{"compound": "gaseous MnCp(CO)(PH3)", "system": "name: carbonyl(cyclopentadienyl)(phosphine)manganese", "method": "r2SCAN-D4//ωB97X-D3(BJ)", "remark": "not checked against measurements; a ground state's spin is unsure", "electron affinity (vertical) [eV]": 0.44, "EA (adiabatic) [eV]": 0.89}
{"compound": "gaseous Cr(CO)4(N2)", "system": "name: tetracarbonyl(dinitrogen)chromium", "method": "B2GP-PLYP-D3(BJ)//ωB97X-D3(BJ)", "remark": "not checked against measurements; this method's vertical and adiabatic electronic energies are in an impossible order, so at least one is poor", "electron affinity (vertical) [eV]": 1.91}
{"compound": "gaseous FeBr2(CO)2", "system": "name: dibromodicarbonyliron", "method": "CCSD(T)//ωB97X-D3(BJ)", "remark": "not checked against measurements; spin-contaminated", "electron affinity (vertical) [eV]": 1.86, "EA (adiabatic) [eV]": 2.69, "first VDE of the corresponding monoanion [eV]": 3.11}
{"compound": "gaseous Cr(CO)4(PMe3)", "system": "name: tetracarbonyl(trimethylphosphine)chromium", "method": "B2GP-PLYP-D3(BJ)//ωB97X-D3(BJ)", "remark": "not checked against measurements; the double hybrid and the other functionals disagree; spin-contaminated", "electron affinity (vertical) [eV]": 0.39}